Calculated properties

1. TaVO2F6 (Amm2): HSE06 theoretical band-gap energy 4.14 eV